Simulation summary

| compound | space group | functional | E_form [eV per atom] |
|---|---|---|---|
| Tl2HfO3 | Cmcm | GGA-PBEsol | -1.92 |
| Sc3Zr2N | P63/mmc | r²SCAN | -0.68 |